Q: What does DFT-r2SCAN give for MgIr2S4 [Fd-3m, no. 227]?
A: The net moment is 0.00 μB per atom.

Task: estimate the DFT-r2SCAN result for Ti3W2NiCu3 [Cmcm, no. 63].
Answer: spin polarisation of the current, negative for the minority spin 0.00 %, lowest plasma frequency of any direction 1.84 eV, highest plasma frequency of any direction 4.11 eV, resistivity times mean free path 15.6 10⁻¹⁶ Ω m², resistivity times mean free path, along the best axis 11.4 10⁻¹⁶ Ω m² and resistivity times mean free path, along the worst axis 48.7 10⁻¹⁶ Ω m²